Simulation summary

[DFT (PBEsol)] PtZrF₆ (R3̄): N(E) within ~0.2 eV of E_F = 0.881 states/eV per atom
[r2SCAN meta-GGA] Ag₂Sb (Fm3̄m): atomic volume = 23.2 Å3/atom
[PET-MAD-S 1.6 (machine-learned potential)] MgTa₂Sn (P4/mmm): second-order elastic constant C11 = 171.1 GPa, second-order elastic constant C12 = 184.0 GPa, second-order elastic constant C13 = 73.89 GPa, second-order elastic constant C33 = 229.5 GPa, second-order elastic constant C44 = 78.64 GPa
[PET-OMAD-S (machine-learned potential)] YAu2Al3 (P6/mmm): bulk modulus K = 107 GPa
[r2SCAN meta-GGA] TlInBi₂S₄ (R3̄m), 2 + 2 superlattice: heat of formation = -0.47 eV atom⁻¹
[SevenNet-l3i5 (machine-learned potential)] Cs2Pd3Se4 (Fmmm): lowest q = 0 optical phonon frequency ν_opt (minus sign if imaginary) = 33.57 cm⁻¹
[HSE06 hybrid DFT] Cu2CdSiSSe3 (Cm), -1.6% uniaxial strain along [100]: atomic volume = 21.7 Å3/atom
[Stillinger-Weber (force field)] Zn₃S₂Te (I4̄m2): G_VRH = 29.04 GPa, Hill Young's modulus E_H = 78.65 GPa, second-order elastic constant C11 = 167.5 GPa, second-order elastic constant C12 = 62.33 GPa, second-order elastic constant C13 = 68.30 GPa, second-order elastic constant C33 = 100.4 GPa